First-principles data

## BaMg2Au, (001) film, ca. 13 Å thick, in the ordered crystal's own setting, outermost Mg sites occupied by In
HSE06 results
computed band gap: 0.00 eV

## MnFe5Pd2 (Cmmm), Co substituting for Pd, 1 in 8
r²SCAN results
unit-cell parameter a: 8.357 angstrom
lattice parameter b: 8.460 angstrom
unit-cell edge length c: 2.946 angstrom
average bond length at the dopant site (14 nearest neighbors): 2.701 angstrom
change in cell volume per atom: -1.433 %

## RbNaMgO2, (001) film, ~9 Å thick, indexed on the ordered crystal's axes
MVS results
VBM depth below vacuum: 3.58 eV

## ordered Sr0.5Ca0.5Pt4B (P-31m, trigonal), neutral Pt vacancy (6-fold site), 36 atoms/cell
r²SCAN results
average nearest-neighbor outward relaxation at the defect site: -0.006 angstrom
maximum change in position of a host atom: 0.119 angstrom

## Au8Al (C2/m, monoclinic), neutral C interstitial, Au-rich case, periodic cell with 27 atoms
HSE06 results
remark: doubtful: it includes the strain energy of another functional's geometry
E_f: 4.26 eV

## Sn3AsTe2 (I4/mmm, tetragonal)
HSE06 results
remark: doubtful: it includes the strain energy of another functional's geometry
heat of formation: -0.13 eV atom⁻¹

## CuCd2GaS4 (Cm, monoclinic), (010) surface plane, 7.8-Å-thick slab
HSE03 results
electron affinity: 3.81 eV

## NbWMo (I4mm), (100) surface, 11.1 Å film
N12 results
remark: doubtful: it includes the strain energy of another functional's geometry
E_surf: 3.71 J/m2

## Ti10Sn7 (P-31m, trigonal), vanadium substituting for Ti (14-fold site), 1-in-20 replacement
r²SCAN results
energy of substitution: 0.70 eV

## CaPbHgO2Cl2 (Cm, monoclinic)
MACE-MPA-0 (machine-learned potential) results
average volume per atom: 21.8 Å³/atom

## RaAgSF (P4/nmm, tetragonal), (100) surface plane, 8.6-Å-thick slab
HSE06 results
mean nearest-neighbor separation: 2.558 angstrom
slab thickness between the outermost nuclei: 6.699 angstrom
shortest interatomic distance d_min: 2.423 angstrom

## V3Zn2N (P4_132, cubic), (001) surface plane, 4.9-Å-thick slab
r²SCAN+rVV10 results
E_surf: 3.08 J/m2

## ordered In0.25Ga0.75P0.75As0.25 (R3m, rhombohedral), neutral P-on-Ga antisite (site 2 of 3), 32-site supercell, all Δμ = 0 relative to the elemental phases
LDA results
remark: doubtful: it includes the strain energy of another functional's geometry
E_f: 2.22 eV

## BaCaPt (P4/nmm, tetragonal), (001) surface plane, 16.1-Å-thick slab
HSE06 results
mean density of states in a window of roughly ±0.2 eV centred on E_F: 0.310 states/eV per atom

## SrV3O7 (Pmmn, orthorhombic)
r²SCAN0 results
computed widest DOS gap near the Fermi level E_F: 4.894 eV
computed E_LUMO − E_HOMO: 4.894 eV
maximum atom-resolved spin moment: 0.795 Bohr magnetons

## MgSn3O4 (C2/m, monoclinic), sheet, layer count 1
rVV10 results
conduction-band effective mass: 0.78 m0